Calculated properties

| crystal | symmetry | method | result |
|---|---|---|---|
| FeNb₂O₆ (ferrous niobate) | C2/m, monoclinic | r2SCAN+U | density 5.31 g/cm³ |
| F₆FeK₂ | I4/mmm, tetragonal | DFT (PBE) | density 2.77 g/cm³; cohesive energy 3.95 eV/atom |
| Li₂PdS₂ | Cmc2₁, orthorhombic | r2SCAN meta-GGA | density 3.59 g/cm³; energy above competing phases 83 meV/atom; cohesive energy 3.64 eV/atom |
| BeHF | Pmna | r2SCAN+rVV10 | density 1.41 g/cm³; energy above competing phases 86 meV/atom; cohesive energy 4.08 eV/atom |
| BaHgSe₂ | Pa3̄, cubic | r2SCAN+rVV10 | density 6.31 g/cm³; energy above competing phases 45 meV/atom; cohesive energy 3.41 eV/atom |
| K3Ag2CrTe3 | P4/nmm | r2SCAN meta-GGA | density 4.68 g/cm³; energy above competing phases 63 meV/atom; cohesive energy 2.77 eV/atom |
| B₁₂Nb₅ | P6/mmm, hexagonal | DFT (PBE) | density 6.08 g/cm³; energy above competing phases -31 meV/atom; cohesive energy 7.14 eV/atom; states at Fermi level 0.20 per eV per atom |
| GaOs₄SbW₂ | P4/mmm, tetragonal | r2SCAN meta-GGA | density 17.99 g/cm³; energy above competing phases 414 meV/atom; cohesive energy 6.40 eV/atom; states at Fermi level 0.59 per eV per atom |